First-principles data

At the PBEsol level, Be1 Hg1 Pb2 S4 [No. 111] shows a calculated band-gap energy of 0.20 eV.
According to r²SCAN, the (0001) surface of Bi2Se3 [R-3c] (13.0 Å film) has a valence band maximum below the vacuum level of 4.92 eV.
According to HSE06, the (010) surface of ordered Ba0.5Ca0.5O [No. 62] (3.7 Å thick film) has a calculated smallest direct gap of 2.294 eV.
According to r²SCAN+D3(BJ), a vanadium-for-Mo substitution in Mo2 Nb2 O11 [No. 166] (substituted fraction x = 1/4) has a lattice parameter a of 5.634 Å, a unit cell dimension c of 24.83 Å, a mean distance between the dopant and its 4 nearest neighbours of 1.709 Å and a ΔV_atom/V_atom of -1.366 %.
At the MACE-MPA-0 (machine-learned potential) level, La8Sb5S3 [R-3m] shows a ΔEf of -1.58 eV atom⁻¹.
At the AM05 level, a neutral Zr vacancy in ZrRhAs [F-43m] (24-atom cell, from the pure elements) (remark: doubtful: it includes the strain energy of another functional's geometry) shows a formation energy of 5.04 eV.
At the r²SCAN level, Ru2 Sn1 U2 [No. 127] shows a ΔEf of -0.29 eV atom⁻¹.
At the HSE06 level, Mo1 N3 Y1 [No. 11] shows a calculated band-gap energy of 2.28 eV.